PBEsol gives Th segregated at the Σ7 (321)[-111] symmetric tilt grain boundary in fcc Ir (solute coverage of one atom per 0.83 nm²) (remark: only its sign in r2SCAN was checked against measurements) a solute-induced change in the work of separation per solute atom in the Rice-Wang model, lowest-energy site on either fracture surface (negative = embrittling) of -3.15 eV.
PBEsol predicts that S on the Co site at the coincidence interface between B20 CoSi(001) and O-terminated α-quartz SiO2(0001) (interfacial solute density of one atom per 1.54 nm², 8:7 surface cells in coincidence at 0°, SiO2 side strained by 2.9% and 1.8%) (remark: the same calculation in r2SCAN missed its lab check; an idealized interface, with no sites tried inside the SiO2; the partner has distorted; the host has moments that may be an artifact; the interface was relaxed in a higher electronic state; a lower, rearranged form isn't counted; the conductor would break within itself first; the fracture surfaces are metastable; the bare oxygen-rich face may have a lower form) has a change in ideal work of separation per segregant atom, Rice-Wang thermodynamic model, segregant on the CoSi fracture surface (negative if embrittling) of -1.31 eV.
PBEsol gives Cu on the Si site at the (114)[1-10] symmetric tilt grain boundary in C11b WSi2 (solute coverage of one atom per 0.82 nm²) (remark: not checked against measurements) a solute-induced change in the work of separation per solute atom in the Rice-Wang model, lowest-energy site on either fracture surface (negative = embrittling) of 0.77 eV.
r2SCAN predicts that the Ti atom at the Cu/Ta2N coincidence interface with Cu(111) parallel to Ta-terminated trigonal Ta2N(0001) (interfacial solute density of one atom per 0.72 nm², 13:9 surface cells in coincidence at 13.9°, Ta2N side strained by -1.2% and -1.2%) (remark: this method missed its lab check; an idealized interface, with no sites tried inside the Ta2N; the conductor would break within itself first) has a Rice-Wang change in work of separation per solute atom, solute on the Cu fracture surface (negative if embrittling) of 0.22 eV and a ΔW_sep per unit area, solute staying with the Cu slab on separation of 0.05 J m⁻².
RPBE+D4 gives interstitial H at the coincidence interface of NiAl(110) with two sheets of graphene (one solute atom per 1.04 nm², matched at 9:20 surface cells, rotated by 30°, graphene strained by 0.8% and -1.2%) (remark: the same calculation in r2SCAN missed its lab check; an idealized interface, with no sites tried inside the graphene) a change in ideal work of separation per segregant atom, Rice-Wang thermodynamic model, segregant on the NiAl fracture surface (negative if embrittling) of -0.02 eV.
RPBE gives Cl-for-Ni substitution at the fluorite NiSi2 Σ3 (111)[1-10] STGB (solute coverage of one atom per 0.88 nm²) (remark: not checked against measurements) a solute-induced change in the work of separation per solute atom in the Rice-Wang model, lowest-energy site on either fracture surface (negative = embrittling) of -2.42 eV.
PBEsol gives B at the coincidence interface of Cu(111) with Ru(0001) (one solute atom per 0.72 nm², matched at 13:12 surface cells, rotated by 16.1°, Ru strained by -2.7% and -2.7%) (remark: the same calculation in r2SCAN missed its lab check; an idealized interface, with no sites tried inside the Ru; the conductor would break within itself first) a Rice-Wang change in work of separation per solute atom, solute on the Ru fracture surface (negative if embrittling) of 0.22 eV.
r2SCAN gives Cl-for-Ti substitution at the (011) twin interface in TiSi2 with the C54 structure (Γ = 1/1.13 atoms/nm², orthorhombic axes labelled so that a < b < c) (remark: not checked against measurements) a solute-induced change in the work of separation per solute atom in the Rice-Wang model, lowest-energy site on either fracture surface (negative = embrittling) of -4.81 eV, a change in work of separation per unit area (solute at its most stable site on either fracture surface) of -0.68 J m⁻² and a free-surface segregation energy ΔE_seg^FS in TiSi2, relative to the solute on a substitutional bulk site, for the most stable site on either fracture surface (negative = segregation favored) of -6.00 eV.
RPBE predicts that S substituting for Sc at the Al3Sc(111)/N-terminated TiN(111) coincidence interface (interfacial solute density of one atom per 0.87 nm², 1:4 surface cells in coincidence at 0°, TiN side strained by -3.4% and -3.4%) (remark: the same calculation in r2SCAN missed its lab check; an idealized interface, with no sites tried inside the TiN; the conductor would break within itself first) has a change in ideal work of separation per segregant atom, Rice-Wang thermodynamic model, segregant on the Al3Sc fracture surface (negative if embrittling) of -0.98 eV.
PBEsol predicts that Cl at the Σ5 (001) twist grain boundary in fcc Rh (solute coverage of one atom per 0.72 nm²) (remark: only its sign in r2SCAN was checked against measurements) has a solute-induced change in the work of separation per solute atom in the Rice-Wang model, lowest-energy site on either fracture surface (negative = embrittling) of -3.68 eV.
RPBE predicts that interfacial Cl in the Cu(111)/Ta-TaN(0001) coincidence interface (Ta-terminated TaN, WC structure type) (interfacial solute density of one atom per 0.66 nm², 4:3 surface cells in coincidence at 30°, TaN side strained by -0.6% and -0.6%) (remark: the same calculation in r2SCAN missed its lab check; an idealized interface, with no sites tried inside the TaN; the conductor would break within itself first) has a change in ideal work of separation per segregant atom, Rice-Wang thermodynamic model, segregant on the TaN fracture surface (negative if embrittling) of -4.53 eV.
r2SCAN predicts that phosphorus on Al sites in the Al3Sc(111) / Ta-terminated WC-type TaN(0001) coincidence interface (interfacial solute density of one atom per 0.87 nm², 1:4 surface cells in coincidence at 0°, TaN side strained by -1.6% and -1.6%) (remark: this method missed its lab check; an idealized interface, with no sites tried inside the TaN; the host has moments that may be an artifact; the conductor would break within itself first) has a change in ideal work of separation per segregant atom, Rice-Wang thermodynamic model, segregant on the Al3Sc fracture surface (negative if embrittling) of -0.80 eV and a change in work of separation per unit area, solute on the Al3Sc fracture surface of -0.15 J m⁻².
PBEsol predicts that N at the coincidence-site interface formed by Ru(0001) and WC-structure TaN(0001) with Ta termination (interfacial solute density of one atom per 1.01 nm², 16:13 surface cells in coincidence at 13.9°, TaN side strained by 2.2% and 2.2%) (remark: the same calculation in r2SCAN missed its lab check; an idealized interface, with no sites tried inside the TaN; the conductor would break within itself first) has a Rice-Wang change in work of separation per solute atom, solute on the Ru fracture surface (negative if embrittling) of -0.03 eV.
RPBE predicts that C segregated to the coincidence interface between Ru(0001) and Si-terminated 3C-SiC(111) (interfacial solute density of one atom per 0.76 nm², 4:3 surface cells in coincidence at 30°, SiC side strained by 1.4% and 1.4%) (remark: the same calculation in r2SCAN missed its lab check; an idealized interface, with no sites tried inside the SiC; includes a transfer of charge that parted faces wouldn't have) has a change in ideal work of separation per segregant atom, Rice-Wang thermodynamic model, segregant on the SiC fracture surface (negative if embrittling) of -0.37 eV.
PBEsol predicts that interfacial Ta in the Ir(111)/Ti-TiN(111) coincidence interface (Ti-terminated TiN) (interfacial solute density of one atom per 1.02 nm², 16:13 surface cells in coincidence at 13.9°, TiN side strained by 0.8% and 0.8%) (remark: the same calculation in r2SCAN missed its lab check; an idealized interface, with no sites tried inside the TiN; the conductor would break within itself first) has a Rice-Wang change in work of separation per solute atom, solute on the Ir fracture surface (negative if embrittling) of -0.39 eV.
RPBE gives W replacing Si at the coincidence-lattice interface between Si-terminated CoSi2(111) and β-Si3N4(0001) (interfacial solute density of one atom per 0.49 nm², 4:1 surface cells in coincidence at 0°, Si3N4 side strained by -1.2% and -1.2%) (remark: the same calculation in r2SCAN missed its lab check; an idealized interface, with no sites tried inside the Si3N4; the fracture surfaces are metastable) a change in ideal work of separation per segregant atom, Rice-Wang thermodynamic model, segregant on the CoSi2 fracture surface (negative if embrittling) of -0.28 eV.